DFT results

Formula & Symmetry & Case & Functional & Seebeck coefficient at 900 K (doping 1e+18 per cm³) [μV/K] & Seebeck coefficient at 900 K (doping 1e+19 per cm³) [μV/K] & Seebeck coefficient at 900 K (doping 1e+20 per cm³) [μV/K] & Seebeck coefficient at 900 K (doping 1e+21 per cm³) [μV/K] \\
\hline
AlO$_6$SbZr & P4$_2$nm & holes & r2SCAN + spin-orbit coupling & 708 & 510 & 313 & 135 \\
MgNb$_2$O$_4$ & Pbcm & holes & HSE06 + spin-orbit coupling & 594 & 396 & 208 & 81 \\